Computed values

Q: What does HSE06 + SOC give for holes in the valence band of elpasolite Cs2KScCl6 [Fm-3m, cubic]?
A: The (PF/τ)_max (300 K) is 21 ×10¹⁰ W/(m K² s), the (PF/τ)_max (600 K) is 27 ×10¹⁰ W/(m K² s) and the (PF/τ)_max (900 K) is 28 ×10¹⁰ W/(m K² s).